Computed values

Formula & Symmetry & Functional & Remark & Result \\
\hline
SrB2Se6 & Cmc21 & r2SCAN & signs depend on the cell's orientation & second-order NLO tensor element d31 -6.13 pm/V; second-order NLO tensor element d33 -4.67 pm/V; second-order NLO tensor element d32 -1.89 pm/V \\
ZnTiN2 & I-42d & r2SCAN & signs depend on the cell's orientation & second-order NLO tensor element d14 46.4 pm/V \\
Ag3NbTe2Se2 & Cmm2 & r2SCAN & signs depend on the cell's orientation & second-order NLO tensor element d31 -13.2 pm/V; second-order NLO tensor element d33 10.1 pm/V; second-order NLO tensor element d32 2.48 pm/V \\
CaYGa3O7 & Cmm2 & r2SCAN & signs depend on the cell's orientation & second-order NLO tensor element d32 0.45 pm/V; second-order NLO tensor element d31 -0.13 pm/V; second-order NLO tensor element d33 -0.13 pm/V \\
AgGaSnSe4 & I-4 & r2SCAN & signs depend on the cell's orientation & second-order NLO tensor element d14 57.0 pm/V; second-order NLO tensor element d31 -5.16 pm/V \\
GeSiON2 & P21 & r2SCAN & signs depend on the cell's orientation & second-order NLO tensor element d22 2.66 pm/V; second-order NLO tensor element d16 -1.84 pm/V; second-order NLO tensor element d23 -1.06 pm/V; second-order NLO tensor element d14 -0.14 pm/V \\
La2Cu2O2TeSe & P4mm & r2SCAN & signs depend on the cell's orientation & second-order NLO tensor element d33 -3.38 pm/V; second-order NLO tensor element d31 2.87 pm/V \\
NaCaIrH6 & F-43m & r2SCAN & signs depend on the cell's orientation & second-order NLO tensor element d14 -4.55 pm/V \\